{"compound": "PbTiO2S", "space_group": "P4/mmm", "system": "at 2.5 GPa", "method": "PET-OMat-S (machine-learned potential)", "lowest optical phonon at the zone centre (negative if imaginary) [cm⁻¹]": -311.5}
{"compound": "rhombohedral In₂GaAlO₆", "space_group": "R3", "method": "DFT-PBEsol", "lowest optical phonon at the zone centre (negative if imaginary) [cm⁻¹]": 140.3, "mean electronic relative permittivity": 4.440, "long-wavelength refractive index (mean over directions)": 2.107, "birefringence (extraordinary less ordinary index)": -0.062}
{"compound": "polar orthorhombic hafnium dioxide", "space_group": "Pca2₁", "system": "+1% uniaxial strain along [100]", "measured": "unstrained HfO2 (phase not stated): electronic permittivity 4 (refractive index squared), refractive index 1.95 (infrared)", "method": "DFT-PBEsol", "lowest optical phonon at the zone centre (negative if imaginary) [cm⁻¹]": 123.2, "mean electronic relative permittivity": 5.073, "long-wavelength refractive index (mean over directions)": 2.252}
{"compound": "RuPbGeTaO6", "space_group": "F-43m", "method": "PET-OMat-S (machine-learned potential)", "lowest optical phonon at the zone centre (negative if imaginary) [cm⁻¹]": -169.6}